crystal; space group; theory; remark; result
V2CrFe; Fm-3m; DFT-HSE06; -; volume 11.6 Å³/atom
Cs2Rb3AgO2Te; Pmm2; MACE-MPA-0 (machine-learned potential); -; bulk modulus 18 GPa
HfAuCuAl; F-43m; r2SCAN+SOC; -; "density of states within about 0.2 eV of the Fermi level 0.302 states/eV per atom; mean Fermi velocity 7.434 10⁵ m/s"
Mn5Si; Cmmm; DFT-r2SCAN; doubtful; "density of states within about 0.2 eV of the Fermi level 0.775 states/eV per atom; spin polarisation near the Fermi level 22.40 %; largest spin moment on one atom 2.281 μB"